Simulation summary

With r2SCAN+rVV10, we obtain for BSTa₂ (#194) a magnetic moment per atom of 0.00 μ_B/atom.
With r2SCAN+rVV10, we obtain for Bi2In2Se5 (P-3m1) a magnetic moment per atom of 0.00 μ_B/atom.
With r2SCAN+U, we obtain for F₇LiMn₂ (#15) (remark: the magnetic order is undecided) a magnetic moment per atom of 0.80 μ_B/atom.
Calculations on Mg16GaAl12 (I-43m) with r²SCAN yield a magnetic moment per atom of 0.00 μ_B/atom.
Calculations on alpha-ThSi2-type LaSi₂ (#141) with r²SCAN yield a magnetic moment per atom of 0.00 μ_B/atom.
With r²SCAN, we obtain for Ag₄As₂Ba (#166) a magnetic moment per atom of 0.00 μ_B/atom.
Calculations on Bi₈Ca₈MoSe₃₂Y₇ (#12) with HSEsol (remark: the magnetic order is undecided) yield a magnetic moment per atom of 0.05 μ_B/atom.
Calculations on Al₅Co₂ (#194) with r²SCAN yield a magnetic moment per atom of 0.00 μ_B/atom.
Calculations on Al₃Hf₅ (#193) with r²SCAN (remark: the magnetic order is undecided) yield a magnetic moment per atom of 0.07 μ_B/atom.
With GGA-PBEsol, we obtain for As₄Sc₈Se₃ (#12) a magnetic moment per atom of 0.00 μ_B/atom.
With r2SCAN0, we obtain for Al₁₅O₄₈SiY₁₆ (#2) a magnetic moment per atom of 0.00 μ_B/atom.
Calculations on Ag₃C₂O₆ (#2) with HSE (remark: the magnetic order is undecided) yield a magnetic moment per atom of 0.00 μ_B/atom.
Calculations on I₂Lu₂S (#164) with r2SCAN+rVV10 yield a magnetic moment per atom of 0.00 μ_B/atom.
Calculations on Pt₃Sc₅ (#193) with r²SCAN yield a magnetic moment per atom of 0.00 μ_B/atom.
Calculations on Pm2HgSe (P4/mmm) with r²SCAN (remark: 4f moments left out) yield a magnetic moment per atom of 0.00 μ_B/atom.
With r²SCAN, we obtain for Al₃Ta₄ (#191) a magnetic moment per atom of 0.00 μ_B/atom.
With r2SCAN+rVV10, we obtain for CaClGaO₂ (#12) a magnetic moment per atom of 0.00 μ_B/atom.
Calculations on I₂La₂Sb (#164) with r2SCAN+rVV10 yield a magnetic moment per atom of 0.00 μ_B/atom.
With r2SCAN0, we obtain for MgO₄Sc₂ (#227) a magnetic moment per atom of 0.00 μ_B/atom.
Calculations on Ag₈B₇C₃₂IrN₃₂ (#1) with r²SCAN yield a magnetic moment per atom of 0.00 μ_B/atom.
Calculations on MnIn15Sb8P8 (C2) with r2SCANh yield a magnetic moment per atom of 0.12 μ_B/atom.
Calculations on alpha-SeSn with r2SCAN+rVV10 yield a magnetic moment per atom of 0.00 μ_B/atom.
Calculations on Mg₇Tl₅ (#65) with r²SCAN yield a magnetic moment per atom of 0.00 μ_B/atom.
With r²SCAN, we obtain for V₇W (#166) (remark: the magnetic order is undecided) a magnetic moment per atom of 0.00 μ_B/atom.